Simulation summary

formula; space group; system; functional; result
Ca4Al2N; I41/amd; (110) surface, 5.1 Å film; PBEsol; work function φ 2.47 eV
L12 TaCo3; -; Ru atom occupying a Ta lattice site, 1 in 8; MACE-MPA-0 (machine-learned potential); substitution energy E_sub 2.04 eV